DFT results

magnesium monoxide, Ga atom occupying a Mg lattice site (Ga_Mg), charge +1 by DFT (PBEsol) → interatomic separation r(Ga-O) for the 6 O atoms closest to Ga 2.03 angstrom, stretching force constant between gallium and each of its 6 nearest oxygen atoms 2.1 eV/Å²
α-Al2O3 (R-3c), Ga on Al's site, charge -2, Ga relaxed off the site by DFT (PBEsol) → gallium–oxygen separation (3 closest O atoms neighbouring Ga or its initial position) 2.09 angstrom, k_stretch(Ga–O) for the 3 nearest O neighbouring Ga or its starting site 4.3 eV/Å², interatomic distance between Ga and the 4th through 6th closest of the oxygen atoms adjacent to it or to its unrelaxed position 2.50 angstrom, k_stretch(Ga–O) for the 4th–6th closest O to Ga among those adjacent to it or to its initial site 0.8 eV/Å²
rhombohedral IGZO (R3m, rhombohedral), ordered model by DFT (r2SCAN) → interatomic separation r(Ga-O) for the 3 O atoms closest to Ga 1.92 angstrom, stretching force constant between gallium and each of its 3 nearest oxygen atoms 7.7 eV/Å², distance between Ga and its 4th closest O neighbour 1.95 angstrom, k_stretch(Ga–O) for the 4th nearest O 5.6 eV/Å², distance between Ga and its 5th closest O neighbour 1.97 angstrom, k_stretch(Ga–O) for the 5th nearest O 5.3 eV/Å²
argutite (germanium(IV) oxide), Ga atom occupying a Ge lattice site (Ga_Ge), charge -1 by DFT (PBEsol) → interatomic separation r(Ga-O) for the 4 O atoms closest to Ga 1.95 angstrom, stretching force constant between gallium and each of its 4 nearest oxygen atoms 5.8 eV/Å², d(Ga–O) for the 5th–6th nearest O atoms 1.97 angstrom, Ga–O stretching force constant for the 5th to 6th nearest O atoms 4.3 eV/Å²